Simulation summary

1. tetragonal In$_2$CaSe$_4$ (P$\bar{4}$2m, tetragonal): r2SCAN (remark: doubtful) hole mass (harmonic mean over directions) 1.741 m_e
2. rhombohedral Zr$_2$PtS$_3$Se$_3$ (R3, rhombohedral), lattice fixed to that of HfZr$_2$S$_3$Se$_3$: rev-vdW-DF2 theoretical band gap 0.91 eV
3. Ti5C4N (Immm), +2.25% biaxial strain in the (010) plane: r2SCAN density of states within about 0.2 eV of the Fermi level 0.188 states/eV per atom, energy relative to the unstrained cell 17.84 meV/atom, mean in-plane stress, positive in tension 12.26 GPa
4. trigonal Cd$_5$PbSe$_4$Te$_2$ (P3m1, trigonal): r2SCAN hole mass (harmonic mean over directions) 0.355 m_e
5. triclinic AuKS$_2$O$_8$ (P$\bar{1}$, triclinic): GW (G0W0 from HSE06) theoretical band gap 5.48 eV
6. trigonal Mo$_2$W$_3$Nb$_4$ (P$\bar{3}$m1, trigonal): LDA (VWN) density of states within about 0.2 eV of the Fermi level 0.560 states/eV per atom
7. monoclinic La$_2$C$_2$As$_4$ClF (Pm, monoclinic): PET-MAD-S 1.6 (machine-learned potential) (remark: without LO-TO splitting) highest zone-center phonon 1129 cm⁻¹
8. orthorhombic Au$_2$CuSb (Pmmm, orthorhombic): PBEsol volume 19.7 Å³ per atom